First-principles data

PBEsol ΔSCF on r2SCAN+rVV10 geometries gives a surface Zr atom (bonded to 6 O, and to N of the adsorbate; 1.3 Å below the adsorbate-free surface's top heavy atom; one of 2 alike) beside reacted SiMe3(NHSiMe3) (split into C3H9Si (on O) and C3H10NSi (on Zr)) on bare monoclinic ZrO2(-111) (coverage 0.75 per nm²) (remark: its lab check passed, but had no case like this; other products may be lower; less sure for a transition metal in a compound) a XPS chemical shift of Zr 3d5/2 from the substrate component of -0.06 eV.